Simulation summary

Na<sub>3</sub>LiCrSbO<sub>6</sub> (#5) by HSE06 → computed E<sub>gap</sub> 4.46 eV
Sr<sub>3</sub>Ir<sub>4</sub>Zn<sub>2</sub> (#12) by r2SCAN → Ir 5d orbital occupancy per atom 8.3, centre of gravity of the occupied Ir 5d states with respect to the Fermi energy -2.94 eV, Zn 3d orbital occupancy per atom 10, centre of gravity of the occupied Zn 3d states with respect to the Fermi energy -7.42 eV
BaCu<sub>6</sub>P<sub>2</sub> (#123) by r2SCAN → Ba 5p orbital occupancy per atom 6.0, centre of gravity of the occupied Ba 5p states with respect to the Fermi energy -13.77 eV, Cu 3d orbital occupancy per atom 9.8, centre of gravity of the occupied Cu 3d states with respect to the Fermi energy -3.08 eV, P 3p orbital occupancy per atom 4.4, centre of gravity of the occupied P 3p states with respect to the Fermi energy -3.56 eV
Tl<sub>2</sub>Al<sub>2</sub>O(PO<sub>4</sub>)<sub>2</sub> (#2) by r2SCAN → P 3p orbital occupancy per atom 1.1, centroid of the occupied P 3p PDOS (E<sub>VBM</sub> = 0) -5.60 eV, O 2p orbital occupancy per atom 5.1, centroid of the occupied O 2p PDOS (E<sub>VBM</sub> = 0) -3.01 eV